Calculated properties

| formula | symmetry | system | experiment | theory | remark | result |
|---|---|---|---|---|---|---|
| In3GaAlSb5 | R3m | - | - | r2SCAN | doubtful: the gap is so narrow that the bands may be crossed or inverted | theoretical band gap 0.02 eV |
| CoHfNi2Si4 | Pm | -0.8% uniaxial strain along [100] | - | PBE | - | distance from hafnium to the furthest atom in its first coordination sphere 3.470 Å; average lateral strain 0.296 % |
| ordered Ba0.5Ca0.5Sb2 | Pm | -2% biaxial strain in the (100) plane | - | PW91 | - | electronic DOS in a window of about ±0.2 eV centered on the Fermi energy 0.250 states/eV per atom |
| rock-salt lead sulphide | - | at 4 GPa | PbS (cubic, Fm-3m) at ambient pressure: melting point = 1114 °C (approximate) | PBEsol | - | melting temperature 1595 K |
| HfO4W | P4/mmm | -0.75% uniaxial strain along [001] | - | PBEsol | - | electronic DOS in a window of about ±0.2 eV centered on the Fermi energy 0.648 states/eV per atom; strain energy 0.962 meV atom⁻¹; uniaxial stress (+ tensile, − compressive) -3.933 GPa |
| GeSiO4 | Cmmm | - | - | PBEsol | - | theoretical Eg (direct) 2.898 eV |
| Al5Co4Ni | P4/m | -3.6% biaxial strain in the (001) plane | - | PBEsol | - | magnetic moment 0.00 μ_B/atom |
| ordered CdSe0.75Te0.25 | P3m1 | +1.2% biaxial strain in the (0001) plane | - | PET-OMAD-S (machine-learned potential) | - | strain energy 2.078 meV atom⁻¹; avg. in-plane stress (+ = tension) 0.921 GPa |